| formula | system | functional | remark | ¹¹⁵In quadrupolar coupling constant C_Q [MHz] | EFG asymmetry parameter η |
|---|---|---|---|---|---|
| amorphous InGaZnO4 | In atom (bonded to 5 O and 1 H; to 6 O without the defect; 1.90 Å from the defect) at interstitial H (charge -1; as H on metal; nearest metals Zn at 1.6 Å, In at 1.9 Å, Zn at 2.5 Å, Ga at 3.5 Å and Ga at 3.5 Å) | r2SCAN meta-GGA | such values missed their lab check, which had only other elements; a learned potential made the glass; usually not the lowest form at this charge | 54 | 0.87 |